Calculated properties

| crystal | symmetry | functional | remark | density of states within about 0.2 eV of the Fermi level [states/eV per atom] |
|---|---|---|---|---|
| hexagonal SnGe | P63mc, No. 186 | LDA | doubtful | 0.040 |